Computed values

compound; case; functional; principal ¹⁴N hyperfine value (smallest in size) [MHz]; principal ¹⁴N hyperfine value (middle in size) [MHz]; principal ¹⁴N hyperfine value (largest in size) [MHz]; core-polarization part of the isotropic ¹⁴N hyperfine coupling [MHz]
wurtzite aluminum nitride; silver-on-aluminum substitution (AgAl), charge +1, spin 3/2, about C3v symmetry, nucleus: N with 4 Al at 1.88 to 1.89 Å, 4.78 Å from the atom with the most spin, mean of 3 alike; DFT-HSE06; 0.21; 0.23; 1.75; -0.46